formula & symmetry & case & method & remark & result \\
\hline
amorphous phase of Nb$_{2}$O$_{5}$ & - & reaction Nb-O + NH3 → Nb-NH2 + H-O of one molecule with one Nb-O bond, local geometry of one bond selected for a low transition state: length 3.39 Å, Nb–O–Nb angles involving it 113° and 134°, 5 O nearest neighbours at the attacked Nb, 2 Nb at the leaving O & r2SCAN+rVV10 & a learned potential made the glass; other bonds change too; the attacked bond doesn't fully break; counted from a lower form of the glass & zero-point correction to E$_{TS}$, with the free gas and the empty glass as reference 0.03 eV; reaction-energy zero-point correction ΔZPE (free gas and pristine glass as reference) 0.10 eV \\
cubic elemental tantalum & Im$\bar{3}$m & beryllium diffusion via vacancies, Ta-site substitutional–vacancy pair, vacancy also on the Ta site & DFT (r2SCAN) & this method missed its lab check on differences between solutes & Q with thermal equilibrium vacancies 3.62 eV; E$_{a}$ for diffusion at constant c$_{v}$ 0.45 eV \\
the reaction HCl* → Cl* + H* on Al-terminated Al3Ta(110) precovered with 9.3 C per nm² & - & 1.4 nm² cell & RPBE//rev-vdW-DF2 & the surface itself rearranges; an adsorbed state may be short-lived; the layer has a lower arrangement that the search missed; the barrier may be far too high, as the path may not begin at the reactant's lowest pose; the layer rearranges into a higher form than its reference, and a lower one may exist; the search may have missed a lower arrangement of the layer; may include a further rebuilding of the surface & barrier height from the adsorbed reactant to the transition state 0.51 eV \\
protolytic elimination of HCl from Ta(CH$_{3}$O)(CH$_{3}$)$_{3}$Cl + CH$_{3}$OH to form Ta(CH$_{3}$O)$_{2}$(CH$_{3}$)$_{3}$ in the gas phase & - & - & transition-state theory with Eckart tunneling on PW6B95-D3(BJ)//ωB97X-D3(BJ) & the same calculation in ωB97M-V missed its lab check on rates & log10(k$_{∞}$/cm³ molecule⁻¹ s⁻¹) at 100 °C -17.5; log10(k$_{∞}$/cm³ molecule⁻¹ s⁻¹) at 200 °C -16.9; log10(k$_{∞}$/cm³ molecule⁻¹ s⁻¹) at 300 °C -16.4; log10(k$_{∞}$/cm³ molecule⁻¹ s⁻¹) at 400 °C -16.1 \\
Si–N bond cleavage in SiF$_{3}$-NHSiH$_{3}$ (a silicon nitride cluster model) by HF$_{2}$⁻ with NH$_{4}$⁺ in aqueous solution & - & with 3 extra water molecules treated explicitly, 1 mol L⁻¹ preassembled etchant, via an associative pathway & ωB97M-V/C-PCM//B3LYP-D4 & this method missed its lab check; in ωB97M-V/SMD it lies below a neighboring minimum, so is no barrier from that side & Gibbs energy of the third activated complex (Si-O bond forming) minus the summed Gibbs energies of the individual reactants at 25 °C -0.6 kJ mol⁻¹ \\
hydroxylated hexagonal La$_{2}$O$_{3}$(0001) (10.0 OH/nm²) & - & Cl atom (in CH3AlCl; bonded to Al, and to La of the surface; accepting 2 H bonds from O) of the adsorbed product of the step O-H* + AlMe2Cl → O-AlMeCl* + CH4, at a coverage of 0.83/nm² & r2SCAN ΔSCF on r2SCAN+rVV10 geometries & its lab check passed, but had no case like this; one of several forms of this termination; the surface is metastable, as it has a lower form; the product may have lower forms; a little less sure, as it converged slowly & Cl 2p3/2 binding energy (referenced to the vacuum level of the adsorbate-free surface, calibrated to one measured line) 202.97 eV \\
amorphous SiO2 with 4.1 OH per nm² & - & band of the rock of CH3 bonded to C (mixed with the N-C stretch of CH2 bonded to C and N; C-C stretch of CH3 bonded to C; the 2nd highest in wavenumber of 3 such; one mode per cell) at the reacting site before the step O-H* + O-Hf(NEtMe)3* → (O)2Hf(NEtMe)2* + HNEtMe (earlier: Hf(NEtMe)4 binds at O-H and loses NEtMe as HNEtMe), 1.5 nm² cell & rev-vdW-DF2 & not checked against measurements; one small patch, and a learned potential made the glass & infrared intensity per cell for polarization perpendicular to the surface 1.8 km/mol \\
Si(100)-(2×1), with one OH and one H on each dimer, and every OH on the same side of the row & - & Si atom (in Cl4Si2; bonded to Cl and Si, and to 2 O of the surface) of the adsorbed product of the step O-H* + O-Si(SiCl3)Cl2* → (O)2Si(SiCl3)Cl* + HCl (earlier: Si2Cl6 binds at O-H and loses Cl as HCl; SiCl3 = trichlorosilyl), coverage 0.85 per nm² & r2SCAN on r2SCAN+rVV10 geometries & the surface is metastable, as it has a lower form; the product may have lower forms & Bader effective charge of silicon in the ground state 2.48 e; Bader charge on core-ionised Si, counting the hole's positive charge 1.93 e; number of electrons gained by the adsorbate on core-hole formation from Bader analysis, which overestimates the charge transfer 0.42 \\